{"compound": "amorphous WO3 surface bearing 4.1 OH groups per square nanometer, a model of the native oxide on W metal", "system": "(ethylcyclopentadienyl)(pyrrolyl)ruthenium adsorbed, 1.46 nm² supercell", "method": "r²SCAN+rVV10", "remark": "one patch of a glass that a learned potential made", "shortest distance from the molecule's N to the surface's W [Å]": 2.28, "net Bader charge of the adsorbed molecule [e]": 0.17}